Simulation summary

BaScAuTe₃ (P2₁/m, monoclinic), (1 1 0) facet, 11.5 Å thick | HSEsol (remark: doubtful: it includes the strain energy of another functional's geometry) | γ_surf 0.4 J m-2
CeIr₂Ge₂ (P4/nmm, tetragonal), (1 0 0) facet, 8.4 Å thick | SOGGA | DOS near EF (about ±0.2 eV) 1.142 states/eV per atom | maximum local spin moment 0.032 μ_B
CsIBr2 (R-3m), (10-10) surface, 3.7 Å film | HSE06 (remark: doubtful: a label or description may not fit the structure that was computed) | slab thickness between the outermost nuclei 6.532 Å
cubic Laves phase ScAl₂, point defect Si_{Al}, 1 in every 16 substituted | SevenNet-l3i5 (machine-learned potential) | substitutional energy -0.2 eV
Sr₄GaBi (C2/c, monoclinic), point defect Ge_{Bi}, 1 in every 4 substituted | PBEsol | substitutional energy 0.9 eV
Pt₇Ni₄ (P-1, triclinic) | MEAM (force field) | lowest zone-centre optic mode frequency (negative when imaginary) 75.00 cm^-1
MgTlO₆I (P312, trigonal), (11-20) facet, 10.4 Å thick | LDA | E_vac − E_VBM 7.8 eV
In₂FeCo₉N₃ (P-3m1, trigonal) | MACE-MPA-0 (machine-learned potential) | atomic volume 11 Å3/atom
BaSrPt₂Ga₂ (P-3m1, trigonal), point defect La_{Ba}, 1 in every 4 substituted | r2SCAN+SOC | DOS near EF (about ±0.4 eV) 0.639 states/eV per atom
rutile germanium oxide, point defect Rh_{Ge}, 1 in every 16 substituted | r2SCAN | substitutional energy 3.1 eV
CaRuGa2 (R-3m) | PET-MAD-S 1.6 (machine-learned potential) | C44 26.51 GPa | νH 0.308 | aggregate compressional wave velocity VP 4.464 km s⁻¹ | polycrystalline transverse sound velocity 2.349 km s⁻¹ | Debye temperature ΘD from the average sound velocity 287.7 K
Ca₃Pd₉B₂Ge (P-3, trigonal), point defect Sc_{Ca} (12-fold site), 1 in every 9 substituted | HSE06 | DOS near EF (about ±0.4 eV) 0.277 states/eV per atom
dilithium oxide (P4₂/mnm, tetragonal), (1 0 0) facet, 10.7 Å thick | HSE06 | calculated direct band gap 3.295 eV
PtPd₆Ag₂ (C2/m, monoclinic), (1 0 0) facet, 4.1 Å thick | PBEsol+DMFT | largest long-lived d-shell local moment in the paramagnetic state 0.116 μ_B | maximum short-time (τ = 0) d-shell moment 0.685 μ_B | mass enhancement m*/m 1.139
TiSnSSe₃ (Cm, monoclinic) | r2SCAN+D3(BJ) | average interlayer spacing 6.066 Å
PtPd₃Te₈ (P-3m1, trigonal), (10-10) facet, 10.5 Å thick | PBEsol | DOS near EF (about ±0.2 eV) 0.336 states/eV per atom
Sr₅O₄ (I4/m, tetragonal), point defect W_{Sr} (5-fold site), 1 in every 20 substituted | r2SCAN (remark: doubtful: differences from other cells or methods may come from unequal k-meshes, smearings or other settings) | maximum local spin moment 1.629 μ_B
CdZn₂S₃ (P31m, trigonal), (10-10) facet, 11.7 Å thick | PBEsol | E_vac − E_VBM 6.0 eV
Ta₄Ru (I4/m, tetragonal), (1 0 0) facet, 3.6 Å thick | PBEsol+DMFT | largest long-lived d-shell local moment in the paramagnetic state 0.178 μ_B | maximum short-time (τ = 0) d-shell moment 1.554 μ_B | mass enhancement m*/m 1.081
WAlN₂ (P3m1, trigonal), (11-20) facet, 4.5 Å thick | optB88-vdW | CBM depth below vacuum 3.7 eV
Ti₃MnCr₄ (Im-3m, cubic) | MACE-MPA-0 (machine-learned potential) | atomic volume 13 Å3/atom
orthorhombic strontium digermanide | HSE06 | calculated largest spacing between adjacent energy levels near the Fermi level 0.804 eV | calculated energy separation between the highest filled and lowest empty states 0.804 eV
Bi₂AsS₂ (C2/m, monoclinic), point defect Sb_{Bi} (3-fold site), Sb doping level: 12.5% | WC | calculated largest spacing between adjacent energy levels near the Fermi level 0.246 eV | calculated energy separation between the highest filled and lowest empty states 0.246 eV
Mo₃VSe₇Te (P3m1, trigonal), point defect S_{Se} (site 4 of 7), 1 in every 21 substituted | PBEsol+DMFT | largest long-lived d-shell local moment in the paramagnetic state 0.589 μ_B | maximum short-time (τ = 0) d-shell moment 1.876 μ_B
zinc-blende InP (F-43m), Lu substituting for In, 1 in 16 | r2SCAN | substitutional energy -1.4 eV
GdCu (Pm-3m, cubic) | PBEsol | magnetic moment 3.6 μB per atom
double perovskite Ba₂DySbO₆ | r2SCAN | magnetic moment 0.5 μB per atom
FeCo₄Al₃ (P4/mmm, tetragonal) | r2SCAN | atomic volume 11 Å3/atom
Al3As2Sb (Pmn21), (100) surface, 12.4 Å film | r2SCAN | CBM depth below vacuum 4.2 eV
CrPtNi3 (C2/m) | v2-sregTM | DOS near EF (about ±0.2 eV) 1.510 states/eV per atom
Sc₄Ag₂InAl (R-3m, rhombohedral) | HSE06 (remark: doubtful: it includes the strain energy of another functional's geometry) | ΔEf -0.4 eV atom⁻¹
Ti₄CoPd (P4/mmm, tetragonal) | MACE-MPA-0 (machine-learned potential) (remark: doubtful: it relaxed to a cell whose proportions differ from the given one's by over 8%) | K0 158 GPa